- CaSiN2 (Pna21): r2SCAN+rVV10 magnetization M 0.00 Bohr magnetons per atom
- VO(OH)2 (Amm2): r2SCAN+D4 largest atomic magnetic moment 0.69 μ_B, net magnetization 0.00 T, E(lowest non-FM order) − E(FM) -12 meV per magnetic atom